Computed values

monoclinic PbSiGe2(010) surface (Cm), 8.4 Å thick film; LDA (remark: doubtful); density of electronic states g(E) within roughly 0.2 eV on either side of the Fermi level 0.201 states/eV per atom